First-principles data

Task: estimate the DFT-r2SCAN result for Ta_Nb^{×} (site 2 of 3) in TaNb3N4 [#38] (24-atom host supercell, chemical potentials taken from the elemental phases).
Answer: formation energy E_f 0.0 eV